First-principles data

[Stillinger-Weber (force field)] Cd3SSeTe (space group No. 44), (001) in-plane biaxial strain of +2%: mean atomic volume = 29.3 Å³/atom
[PBE] TiVNbN3 (space group P3m1): mean atomic volume = 9.7 Å³/atom
[PET-OMat-S (machine-learned potential)] GaAsP2Se6 (space group No. 4), (100) in-plane biaxial strain of -1%: mean atomic volume = 27.2 Å³/atom
[MACE-MPA-0 (machine-learned potential)] GaAlSb2 (space group No. 8): mean atomic volume = 29.8 Å³/atom